Compound & Symmetry & System & Functional & Remark & E_surf [J/m2] \\
\hline
BaCu2P2 & No. 129 & (100)-oriented surface, 6.3 Å thick & DFT (PBEsol) & - & 0.83 \\
SrFeO6I & No. 149 & (11-20)-oriented surface, 7.8 Å thick & r2SCAN meta-GGA & not the ground state; doubtful: two programs disagree under PBEsol & 0.97 \\
WTi2O6 & P-31m & (10-10) surface, 4.3 Å film & r2SCAN meta-GGA & - & 1.66 \\
Au7Ag5 & No. 12 & (010)-oriented surface, 8.6 Å thick & PET-OMAD-S (machine-learned potential) & - & 1.25 \\